Simulation summary

| Crystal | Symmetry | Case | Theory | Remark | Result |
|---|---|---|---|---|---|
| SrCaAg2 intermetallic | P4/mmm, no. 123 | - | PET-MAD-S 1.6 (machine-learned potential) | - | lowest zone-center optical phonon frequency (negative if imaginary) 64.21 cm-1 |
| AuCu2Zn intermetallic | - | (110)-oriented slab, t_film ≈ 9 Å, surface ∥ parent {101}_tet, Hg replacing the outermost Au | DFT-LDA | doubtful | density of electronic states g(E) within roughly 0.2 eV on either side of the Fermi level 0.302 states/eV per atom |
| Zr6GeSb2 | P-62m | (10-10) surface, 19.5 Å film | DFT (PBEsol) | - | density of electronic states g(E) within roughly 0.2 eV on either side of the Fermi level 0.692 states/eV per atom |
| zirconium platinum silicide (ZrPtSi2) | Cmcm, no. 63 | As dopant on a Si site (3-fold site), 1 out of 36 | DFT-LDA | - | density of electronic states g(E) within roughly 0.4 eV on either side of the Fermi level 0.262 states/eV per atom |
| SrPt3Si2 | P63/mmc | - | rev-vdW-DF2 | doubtful | density of electronic states g(E) within roughly 0.4 eV on either side of the Fermi level 0.413 states/eV per atom |
| V3Cr2Al2 intermetallic | R-3m, no. 166 | - | DFT (PBEsol) | without LO-TO splitting | top zone-centre optical mode 377 cm-1 |
| Bi2OS2 | Cmc2_1, no. 36 | Sb dopant on a Bi site (3-fold site), 1 out of 12 | HSE06 hybrid DFT | doubtful: it includes the strain energy of another functional's geometry | substitution energy 0.16 eV |
| calcium indium silicide (Ca5InSi2) | Fmmm, no. 69 | neutral N interstitial defect, cell size N_atoms = 32 | HISS | - | density of electronic states g(E) within roughly 0.4 eV on either side of the Fermi level 0.402 states/eV per atom |
| PtPdAuGa intermetallic | P4mm, no. 99 | - | r2SCAN meta-GGA | - | unit cell dimension a 2.918 Å; c-axis length 7.213 Å; volumetric mass density 15.36 g cm⁻³; average nearest-neighbor distance 2.665 Å; mean bond length at the Pd site for 13-fold coordination 2.823 Å |
| Ba2PoMnO6 | Fm-3m | - | TPSS | not the ground state | largest local magnetic moment (spin contribution) 2.781 μ_B |
| SrCaIn2Al2Se8 | P422, no. 89 | - | PET-MAD-S 1.6+D3(BJ) (machine-learned potential) | - | VRH shear modulus G 19.99 GPa; E_Hill 50.46 GPa; second-order elastic constant C11 54.18 GPa; second-order elastic constant C12 24.77 GPa; second-order elastic constant C13 17.52 GPa; second-order elastic constant C33 96.27 GPa |
| InGaNAs | Pmc2_1, no. 26 | (110) face, film thickness 13.2 Å | DFT-LDA | - | theoretical min. direct gap 0.467 eV |
| calcium zinc oxide (CaZnO2) | Pnma, no. 62 | - | DFT-LDA | - | cell volume per atom 11.3 Å³ per atom |
| AuCu2Sn4 intermetallic | R-3m, no. 166 | - | HSE06 hybrid DFT | - | density of electronic states g(E) within roughly 0.2 eV on either side of the Fermi level 0.336 states/eV per atom |
| Co4Zn intermetallic | I4/m, no. 87 | (110) face, film thickness 7.8 Å | DFT (PBEsol) | - | work function 4.49 eV |
| Fe3Pt | I4/mmm | (100) surface, 7.3 Å film | r2SCAN meta-GGA | - | net magnetic moment μ 2.39 Bohr magnetons per atom |
| Ba2HfOS3 | Immm, no. 71 | (010) face, film thickness 5.0 Å | HSEsol | - | theoretical min. direct gap 3.670 eV |
| Ti2SiN | R-3m | - | DFT (PBEsol) | - | cell volume per atom 12.3 Å³ per atom |
| CrMnPd6 | P4/mmm | Mo substituting for Mn, 1 in 4 | r2SCAN meta-GGA | - | unit cell dimension a 3.895 Å; c-axis length 7.804 Å; mean distance between the dopant and its 12 nearest neighbours 2.728 Å; relative variation of the volume per atom 0.039 % |
| CdZn2S2Te | Imm2 | - | optPBE-vdW | doubtful: it includes the strain energy of another functional's geometry | ΔE_f -0.67 eV per atom |
| tantalum niobium carbide (Ta2Nb2C3) | - | (11-20)-oriented slab, ~8 Å thick, indexed on the ordered crystal's axes | DFT (PBEsol) | - | unit cell dimension a 5.393 Å; unit-cell edge length b 10.31 Å; average nearest-neighbor distance 2.097 Å; thickness t measured between outermost atomic centres 6.274 Å |
| YZnIn2 intermetallic | P4/mmm, no. 123 | La dopant on an Y site, 1 out of 8 | r2SCAN meta-GGA | - | density of electronic states g(E) within roughly 0.4 eV on either side of the Fermi level 0.354 states/eV per atom |
| delta-FeAl3Si2 | Pbcn, no. 60 | Bi dopant on a Si site, 1 out of 8 | r2SCAN+rVV10 | - | substitution energy 1.77 eV |
| ZrTiSe2Te2 | P3m1, no. 156 | neutral antisite Te on the Se sublattice (next to 3 Zr), cell size N_atoms = 24 | r2SCAN+D3(BJ) | - | average outward breathing displacement of the defect's nearest neighbours 0.062 Å; maximum host-atom displacement Δr_max 0.070 Å |